defect chalcopyrite HgIn2Te4, lattice parameters and atomic positions from r2SCAN+rVV10
functional: r²SCAN0
computed least direct gap: 2.12 eV
experiment: band gap 0.86 eV (defect chalcopyrite, 298 K, structure assignment uncertain)

NaGe3P3 (Pmc21), on the r2SCAN structure
functional: B3LYP
computed least direct gap: 2.55 eV